{"formula": "Br₃Cs₂I₃Mg₂", "sg": "Pm", "xc": "GGA-PBEsol", "ΔHf [eV/atom]": -1.63}
{"formula": "(101̄0) beta-AsPd₂ surface", "case": "17.3 Å film", "xc": "PET-MAD-S 1.6 (machine-learned potential)", "surface energy σ [J/m²]": 0.96}
{"formula": "SrPd₂As₂ (strontium palladium arsenide)", "sg": "I4/mmm", "xc": "PBE+rVV10L", "remark": "doubtful: it includes the strain energy of another functional's geometry", "ΔHf [eV/atom]": -0.76}
{"formula": "GeN₈Sn₅", "sg": "F4̄3m", "case": "neutral Ge antisite on the Sn site (GeSn) (4-fold site), 28-atom cell", "xc": "HSE06@PBE", "theoretical max. energy gap near EF [eV]": 1.416, "theoretical energy of the lowest unoccupied state relative to the highest occupied state [eV]": 1.416}
{"formula": "Ge₂Pd₆Si", "sg": "P6̄", "xc": "MACE-MPA-0 (machine-learned potential)", "VRH shear modulus G [GPa]": 41.82, "polycrystalline Young's modulus (Hill) [GPa]": 114.6, "maximum zone-centre vibrational frequency of the computational cell [cm^-1]": 300.9, "alloy formation enthalpy from the P6̄2m parent compounds Pd₂Si and Pd₂Ge [meV atom⁻¹]": 5.317}
{"formula": "Pb3SnO4", "sg": "Pm", "case": "sheet, 1 layer", "xc": "vdW-DF-C09", "remark": "doubtful", "CBM depth below vacuum [eV]": 2.56}
{"formula": "rock-salt CsCl", "sg": "Fm-3m", "case": "(001) surface, 7.1 Å film", "xc": "r²SCAN", "surface energy σ [J/m²]": 0.11}
{"formula": "C₂PbSi", "sg": "P4̄m2", "case": "Ge at the Si position (GeSi), 1 in 8", "xc": "HSE06@PBE", "theoretical max. energy gap near EF [eV]": 1.669, "theoretical energy of the lowest unoccupied state relative to the highest occupied state [eV]": 1.669}
{"formula": "ZrBr (zirconium bromide)", "sg": "R3̄m", "case": "2D sheet, 1 layer", "xc": "rev-vdW-DF2", "remark": "doubtful", "electron work function [eV]": 3.71}
{"formula": "(110) thortveitite-type Cd₂O₇V₂ surface", "case": "16.6 Å film", "xc": "B3LYP", "CBM depth below vacuum [eV]": 4.05}
{"formula": "stannite-type Cu₂HgS₄Sn", "case": "neutral Sn-site vacancy (VSn), 32-atom cell, from the pure elements", "xc": "SCAN", "remark": "doubtful: it includes the strain energy of another functional's geometry", "defect formation energy [eV]": 3.60}
{"formula": "TiAs (titanium arsenide)", "sg": "P6₃/mmc", "case": "Pb at the As position (PbAs) (site 2 of 2), 1 in 16", "xc": "GGA-PBE", "average DOS within approximately ±0.4 eV of the Fermi level [states/eV per atom]": 0.575}
{"formula": "(112̄0) AsBrCrCu surface", "sg": "R3m", "case": "7.4 Å film", "xc": "GGA-PBE", "magnetic moment per atom [μB per atom]": 0.75}
{"formula": "I₂SSb₂Se", "sg": "Pmc2₁", "xc": "PBE+D3(BJ)", "ΔHf [eV/atom]": -0.52}
{"formula": "Ge₂SiSn", "sg": "Pmm2", "case": "neutral Li interstitial (Liᵢ), 32-atom cell", "xc": "GGA-PBE", "theoretical energy of the lowest unoccupied state relative to the highest occupied state [eV]": 0.000}
{"formula": "InGaSb₂ (indium gallium antimonide)", "sg": "P3m1", "case": "(112̄0) facet, 4.5 Å film", "xc": "PET-OMAD-S (machine-learned potential)", "surface energy σ [J/m²]": 0.38}
{"formula": "(112̄0) AlAsBiGa surface", "sg": "R3m", "case": "12.6 Å film", "xc": "DFT-LDA", "ionisation energy [eV]": 4.61}
{"formula": "As₄Cd₂SbTa", "sg": "Pmm2", "case": "Si at the As position (SiAs) (next to 2 Cd and 2 Sb), 1 in 16", "xc": "rev-vdW-DF2", "remark": "doubtful: it includes the strain energy of another functional's geometry", "ΔE_sub [eV]": 0.60}
{"formula": "K₃ZnH₅ (potassium zinc hydride)", "sg": "I4/mcm", "xc": "GGA-PBEsol", "theoretical max. energy gap near EF [eV]": 3.518, "theoretical energy of the lowest unoccupied state relative to the highest occupied state [eV]": 3.518}
{"formula": "SbPO4", "sg": "P21/m", "xc": "PBE+D3(BJ)", "mean atomic volume [Å^3/atom]": 13.7}
{"formula": "ScAl2In3N6", "sg": "C2/m", "case": "(010) surface, 9.4 Å film", "xc": "GGA-PBEsol", "surface energy σ [J/m²]": 2.22}
{"formula": "Ge2N2O", "sg": "Cmc21", "xc": "GGA-PBEsol", "electron band mass [m₀]": 0.32}
{"formula": "Ti2CO2", "sg": "I-4m2", "case": "(100) surface, 8.2 Å film", "xc": "GGA-PBEsol", "ionisation energy [eV]": 4.07}
{"formula": "Al₅InSe₃Te₃", "case": "2D sheet", "xc": "GGA-PBEsol", "mixing enthalpy ΔH_mix with respect to In₂TeSe and Al₂TeSe in the same 2D structure [meV atom⁻¹]": 5.824}